## reaction SiHOCH(CH2N(CH3)2)(CH3)* → SiOCH(CH2N(CH3)2)(CH3)* + H* on Ni/Si-terminated NiSi(010) (axes b < a < c)
RPBE//rev-vdW-DF2 results
remark: not checked against measurements
reaction energy (each species adsorbed separately): -0.42 eV